Calculated properties

| crystal | space group | functional | remark | result |
|---|---|---|---|---|
| Sr3YIrO6 | R-3c | r2SCAN shifted to the HSE06 gap | - | threshold energy for direct absorption of 1 per micrometer 3.91 eV; calculated offset of the absorption onset above the band gap 0.02 eV; threshold energy for direct absorption of 10 per micrometer 4.14 eV; linear absorption coefficient (direct transitions, 589 nm) 0.00 per μm; maximum theoretical PV efficiency for a 0.5-micrometer-thick absorber (direct absorption only) 0.1 % |
| Tl3Ce3HfS8 | R-3m | HSE06 | - | calculated minimum direct energy gap 1.97 eV |
| Cm2AuP2O | C2/m | r2SCAN | - | ⟨q_Bader⟩(Cm) 1.81 e; mean Bader effective charge QB of Au -0.52 e; mean Bader effective charge QB of P -0.89 e; mean Bader effective charge QB of O -1.33 e |
| Ba10Sb4O3 | I4/mmm | r2SCAN+rVV10 | - | small-sphere absorption in water over the 400–700 nm range 9.8 μm²/μm³; small-sphere absorption in water over the 700–1350 nm range 12 μm²/μm³ |
| RbBiCu2F8 | I422 | HSE06 | - | maximum magnitude of the atomic-sphere moment μ(Cu) 0.81 μ_B |
| YCuSc4S8 | R3m | r2SCAN | - | B0 75 GPa |
| Rb2ScInBr6 | R-3 | HSE06 | - | calculated minimum direct energy gap 3.17 eV; calculated electronic band gap Eg with SOC included 3.14 eV |
| MgMnPd14 | P4/mmm | r2SCAN | - | net magnetic moment μ 0.47 μB per atom |
| C18H14Br4 | P-1 | r2SCAN+rVV10 | - | C–H nearest-neighbor distance 1.08 Å; C–C nearest-neighbor distance 1.39 Å; C–Br nearest-neighbor distance 1.94 Å |
| NaCaMnBr6 | P312 | r2SCAN+U+rVV10 | - | magnitude of e²qQ/h at the Ca site 0.805 MHz; Ca NQR frequency ν_NQR (highest line) 0.172 MHz; Vzz(Mn) -0.45 ×10²¹ V/m²; η of the EFG at Mn 0.00; magnitude of e²qQ/h at the Mn site 3.63 MHz; Mn NQR frequency ν_NQR (highest line) 1.09 MHz |
| SrFeO2Cl | C2/m | r2SCAN+U | - | electron effective mass for density of states calculations 14 m_0; Nc at 300 K 1.4e+21 cm^-3; splitting between the lowest CB and the next like-spin CB 0.01 eV; hole eff. mass 27 m_0; valence band DOS mass 13 m_0; effective density of states in the valence band at 300 K 1.2e+21 cm^-3 |
| Ca6RhAg2 | P-62m | r2SCAN | - | atomic volume 28.4 Å³ per atom |
| CuMnTe3 | P-1 | r2SCAN | - | total DOS at the Fermi energy calculated with SOC 0.54 per eV per atom |
| Ba2Ag4Sn3Bi | P-4m2 | r2SCAN | - | C11 74.3 GPa; C12 37.2 GPa; C13 45.1 GPa; C33 73.4 GPa; C66 19.8 GPa |
| GdAg2FeO4 | P-3m1 | r2SCAN+U | - | net magnetic moment μ 0.00 μB per atom |
| LiCa2Pd3 | R-3m | r2SCAN | - | Ca 3d PDOS at EF (states/eV/Ca atom) 0.37; Pd 4d PDOS at EF (states/eV/Pd atom) 0.15 |
| Sc3Nb | I4/mmm | r2SCAN | - | width of the hyperbolic frequency range 0.00 eV; average interband dielectric loss factor ε″ over the 800–2500 nm band 51 |
| LaCuGa2Al4 | P4/mmm | r2SCAN | - | La 5d PDOS at EF (states/eV/La atom) 0.28; La 4f PDOS at EF (states/eV/La atom) 0.13; Cu 3d PDOS at EF (states/eV/Cu atom) 0.057; Ga 4s PDOS at EF (states/eV/Ga atom) 0.042; Ga 4p PDOS at EF (states/eV/Ga atom) 0.17; Al 3p PDOS at EF (states/eV/Al atom) 0.13 |
| Y5Ir4Zn | P4/mmm | r2SCAN | - | Ir-projected spin moment magnitude from a calculation with spin-orbit coupling 0.22 μ_B |
| EuNi4B | P6/mmm | r2SCAN | - | Eu 5d PDOS at EF (states/eV/Eu atom) 0.18; Eu 4f PDOS at EF (states/eV/Eu atom) 2.88; Ni 3d PDOS at EF (states/eV/Ni atom) 0.57; B 2p PDOS at EF (states/eV/B atom) 0.18 |
| Ba2Zn3Bi4 | Cmce | r2SCAN+rVV10 | - | Ba 5d PDOS at EF (states/eV/Ba atom) 0.16; Zn 3d PDOS at EF (states/eV/Zn atom) 0.009; Bi 6s PDOS at EF (states/eV/Bi atom) 0.012; Bi 6p PDOS at EF (states/eV/Bi atom) 0.51 |
| Sr12Ag6In | Im-3 | r2SCAN | - | reflectance at 450 nm 57 %; reflectance at 550 nm 58 %; reflectance at 633 nm 58 %; reflectance at 650 nm 57 % |
| C24H20Br2N2O4 | P-1 | r2SCAN+rVV10 | - | Vzz(N) 11.9 ×10²¹ V/m²; η of the EFG at N 0.67; magnitude of e²qQ/h at the N site 5.87 MHz; N NQR frequency ν_NQR (highest line) 5.38 MHz; Vzz(Br) 73.0 ×10²¹ V/m²; η of the EFG at Br 0.08 |
| CrAsTe | Pca2_1 | r2SCAN | - | net magnetic moment μ 1.00 μB per atom |
| Rh4InBi12 | Im-3 | r2SCAN+rVV10 | - | average atomic basin volume of rhodium from Bader analysis 20.2 Å³; average atomic basin volume of indium from Bader analysis 27.5 Å³; average atomic basin volume of bismuth from Bader analysis 29.0 Å³ |
| CaSc2Ga3 | P4/mmm | r2SCAN | metallic, and in good metals electrons carry most of the heat | bulk/shear modulus ratio 1.97; longitudinal sound velocity 4.85 km s⁻¹; transverse speed of sound 2.67 km s⁻¹; Debye velocity 2.97 km s⁻¹; Debye characteristic temperature 324 K; κph,min 0.76 W m-1 K-1 |
| V2MoSn | P4/mmm | r2SCAN | - | atomic volume 15.8 Å³ per atom |
| Ta15W | Pm-3m | r2SCAN | - | formation energy -0.01 eV atom⁻¹ |
| ordered Mg0.5Hg0.5Se | I-42d | r2SCAN+rVV10 | - | C11 61.4 GPa; C12 45.9 GPa; C13 46.3 GPa; C33 64.3 GPa; C44 21.9 GPa; C66 21.8 GPa |
| Ba5Bi2OSe | P4/mmm | r2SCAN+rVV10 | - | bulk/shear modulus ratio 1.70; longitudinal sound velocity 3.32 km s⁻¹; transverse speed of sound 1.91 km s⁻¹; Debye velocity 2.12 km s⁻¹; Debye characteristic temperature 189 K; κph,min 0.36 W m-1 K-1 |
| Rb2CdGeTe4 | I-42m | r2SCAN+rVV10 | - | mean Bader effective charge QB of Rb 0.78 e; mean Bader effective charge QB of Cd 0.60 e; mean Bader effective charge QB of Ge 0.47 e; mean Bader effective charge QB of Te -0.66 e |
| ThPtAl | P-62m | r2SCAN | metallic, and in good metals electrons carry most of the heat | bulk/shear modulus ratio 2.52; longitudinal sound velocity 4.09 km s⁻¹; transverse speed of sound 2.08 km s⁻¹; Debye velocity 2.34 km s⁻¹; Debye characteristic temperature 251 K; κph,min 0.60 W m-1 K-1 |